Computed values

Sr4Hf3SnO12 [P-1] | DFT-r2SCAN | formation energy from the elements -3.37 eV atom⁻¹
In2ZnAg2S5 [C222_1, No. 20] | DFT-HSE06 | calculated energy band gap 1.73 eV
SnGeO4 [Cmmm] | r2SCAN+rVV10 | calculated energy band gap 1.83 eV
VNaCs2O4 [P2_1/m, No. 11], (10-1) slab | HSE06, as a correction to r2SCAN+rVV10 | ionisation energy calculated with HSE06 5.10 eV | hybrid-functional (HSE06) electron affinity at the most stable facet -0.49 eV
Bi5Ca8As [I-4, No. 82] | r2SCAN+rVV10 | G 18 GPa | Young's modulus (Y) 47 GPa
AlTi3C2 [P6_3/mmc, No. 194] | DFT (LDA) | average volume per atom 12.1 Å³/atom
Sc5BSe4 [I4/m, No. 87] | DFT-r2SCAN | crystallographic density Dx 4.70 g cm⁻³ | decomposition energy (negative if stable) 27 meV atom⁻¹ | E_coh 5.27 eV atom⁻¹ | DOS(EF) 0.37 per eV per atom
skutterudite CoAs3 [Im-3, No. 204] | DD-r2SCANH with spin-orbit coupling | calculated energy band gap 0.36 eV; vs measured: band gap = 0.18 eV (skutterudite, polycrystal, hot-pressed, thermal gap from resistivity)
CaBa7As16S32 [P1, No. 1] | HSEsol | net magnetization 0.00 μB/atom
PtNi2B [Cmcm, No. 63] | DFT-r2SCAN | crystallographic density Dx 12.86 g cm⁻³ | decomposition energy (negative if stable) 13 meV atom⁻¹ | E_coh 5.54 eV atom⁻¹ | DOS(EF) 0.48 per eV per atom
Te2O5 [P2_1, No. 4], (001) slab | HSE06, as a correction to r2SCAN+rVV10 | ionisation energy calculated with HSE06 8.20 eV | hybrid-functional (HSE06) electron affinity at the most stable facet 4.80 eV
Zr3RhS [Cmcm] | DFT-r2SCAN | crystallographic density Dx 6.92 g cm⁻³ | decomposition energy (negative if stable) -14 meV atom⁻¹ | E_coh 6.21 eV atom⁻¹ | DOS(EF) 0.38 per eV per atom
AlZr3N [Cmcm, No. 63], (130) slab | the study of adsorption in HSE06 (starting from r2SCAN's structures) | HSE06 adsorption energy of H -1.315 eV
Ta3Al2N [P4132] | DFT-r2SCAN | calculated energy band gap 0.00 eV
K4Zr5O12 [P-3m1] | DFT-r2SCAN | formation energy from the elements -3.19 eV atom⁻¹
ordered CdTe0.2S0.8 [I-4, No. 82] | DFT-r2SCAN | G 16 GPa | Young's modulus (Y) 45 GPa
ZnLi2SiTe4 [I-42m, No. 121] | DFT-HSE06 | average volume per atom 28.9 Å³/atom
Ag3AuO2 [R-3m] | DFT-r2SCAN | formation energy from the elements -0.15 eV atom⁻¹
chalcopyrite SnCdSb2, P interstitial | a hydrogen-like model (on r2SCAN+rVV10's band mass) (remark: a hydrogen-like estimate) | acceptor charge transition level referenced to the VBM 0.06 eV | ionization energy of the deepest defect level, measured from the nearer band edge 0.06 eV
VTi2C2 [R-3m, No. 166], (0001) slab | DFT-r2SCAN | vacuum work function 3.94 eV
Sn2CdTe [I-42d, No. 122], (112) slab | r2SCAN+rVV10 | specific surface energy 0.27 J/m2
GaTa2C MAX phase [P6_3/mmc, No. 194] | DFT-PBEsol | G 124 GPa | Young's modulus (Y) 311 GPa
ordered In0.25Ga0.75N [Cm, No. 8], Fe on the Ga site | the study of a defect (r2SCAN, against HSE06's band edges) | defect formation enthalpy at mid-gap EF under the growth conditions most favourable to the defect 0.49 eV | defect formation energy E_f (most stable site, EF at mid-gap, growth conditions favoring the defect) 0.49 eV
hexagonal MnCsF3 [P6_3/mmc, No. 194] | r2SCAN+U | bulk elastic modulus 56 GPa
Sn15GaNi16O48 [R3, No. 146] | r2SCAN+U | average volume per atom 11.1 Å³/atom
K6CdO4 [P63mc], (10-10) surface | r2SCAN+rVV10 | specific surface energy 0.39 J/m2
Sc2V2C3 [C2/m] | r2SCAN+rVV10 | formation energy from the elements -0.68 eV atom⁻¹
KSCN [Pbcm], O on N's site | the study of a defect in HSE06 (in r2SCAN+rVV10's lattice) | defect acceptor charge transition level (CTL) relative to EV from the HSE06 hybrid functional 3.56 eV | HSE06 trap depth of the deepest defect level, relative to the nearest band edge 2.47 eV | HSE06 dopant donor ionization energy EC − ED 2.80 eV
Tm2GeS [R-3m, No. 166] | DFT-r2SCAN | bulk elastic modulus 78 GPa
Ru2GdB2 [Fddd, No. 70] | DFT-r2SCAN (remark: the magnetic order is undecided) | maximum magnetic moment on an individual atom 7.01 μ_B | saturation magnetic polarisation Js 1.14 T | Fermi-level spin polarization magnitude 10 % | energy of the lowest non-ferromagnetic order relative to the ferromagnetic state 0.0 meV per magnetic atom
Nb9VO25 [I-4] | DFT-r2SCAN | net magnetization 0.00 μB/atom
ordered Ba0.2Sr0.8O [I4/m, No. 87] | DFT-r2SCAN | crystallographic density Dx 5.24 g cm⁻³ | decomposition energy (negative if stable) 20 meV atom⁻¹ | E_coh 5.25 eV atom⁻¹